First-principles data

PBEsol predicts that a neutral germanium monovacancy (next to 1 Ge and 3 Sn) in ordered Sn$_{0.25}$Ge$_{0.75}$ [P6$_3$mc] (32-atom host supercell, Ge-rich regime) has an E$_f$ of 1.35 eV.